Calculated properties

Compound	Symmetry	Method	Density of states within about 0.4 eV of the Fermi energy [states/eV per atom]
tetragonal InIr₂Zr	P4/mmm	r2SCAN+SOC	0.365